Calculations on the gas-phase dissociative electron attachment e⁻ + Ir(thd) → Ir⁻ + thd (thd: 2,2,6,6-tetramethyl-3,5-heptanedionato) with r2SCAN-D4//ωB97X-D3(BJ) (remark: not checked against measurements) yield a reaction threshold energy from thermochemistry at 0 K of 1.93 eV. Calculations on an ordered monolayer of the phosphonic acid C4H11O3P (R-PO(OH)2 → RPO3H* + H*, R = butyl, H* on a surface anion) on unmodified HfO2(001) in the monoclinic phase (surface density 3.79 molecules per nm², 1 in each cell) with BEEF-vdW on rev-vdW-DF2 geometries (remark: this kind of calculation missed its lab check; such changes were mostly too negative; includes a rearrangement of the surface) yield a work function shift relative to the uncoated surface, from the vacuum potential step in the absence of band bending of -1.53 eV. Calculations on AlH(acac)(ads) → AlH(ads) + acac(ads) on Mo(110) (acac: acetylacetonate) with rev-vdW-DF2 (remark: this method missed its lab check; DFT didn't follow the whole path) yield a forward activation barrier from the adsorbed reactant of 0.76 eV. Calculations on rocksalt-structured GaN with substitutional Si (6.25% of cation sites) and charge-compensating cation vacancies (2.08% of cation sites) (stress-free, Ga44Si3N48 SQS supercell, one configuration) with r2SCAN+rVV10 (remark: this method missed its lab check) yield a relative energy with respect to the wurtzite phase of 835.7 meV per formula unit. Calculations on MoO2Cl2 adsorbed on a full inhibitor layer of phenol (bound by phenol → C6H5O* + H*; 1.7 per nm²), less one molecule per cell, on a-Si3N4 with an areal density of 4.3 per nm² for NH2 and 4.3 per nm² for NH (in-plane cell area 1.16 nm², pressure of the gas 10 Pa) with transition-state theory on r2SCAN+rVV10 (remark: not checked against measurements; one patch of a glass that a learned potential made; the slab has a lower form; with estimated vibrations) yield a log10 of the equilibrium fractional coverage by the intact molecule at 400 °C, ignoring reactions of -4.1. Calculations on the B_Si–Cu_i center in α-quartz silicon(IV) oxide (charge -1, spin 1/2, about C2 symmetry, nucleus: Cu with 2 O at 2.07 Å and 1 Si at 2.34 Å, part of the defect and with the most spin) with HSE06 hybrid DFT (remark: transition-metal guests' couplings missed their lab check; this charge is never the stable one; much of the isotropic part may be the PAW potential's error; the orbital term is left out, and may be large) yield a Fermi contact contribution to the ⁶³Cu hyperfine coupling of 3214 MHz. Calculations on the gas-phase dissociative ionization e⁻ + PH2(tBu) → PH2 + tBu⁺ + 2 e⁻ with r2SCAN-D4//ωB97X-D3(BJ) (remark: not checked against measurements) yield a reaction threshold energy from thermochemistry at 0 K of 9.19 eV. With harmonic transition-state theory on optB88-vdW//rev-vdW-DF2, we obtain for the bond-breaking step that turns adsorbed Al(CH3)Cl into adsorbed Al(CH3) plus chlorine adatom on Al/Sc-terminated Al3Sc(111) (remark: the same calculation in rev-vdW-DF2 missed its lab check on barriers) a log₁₀ of the forward rate constant k_f (s⁻¹) at 200 °C of 10.8, a log₁₀ of the forward rate constant k_f (s⁻¹) at 300 °C of 11.2, a log₁₀ of the forward rate constant k_f (s⁻¹) at 400 °C of 11.4 and a log10 of the reverse reaction rate per site in s⁻¹ at unit coverages and 300 °C of 11.3.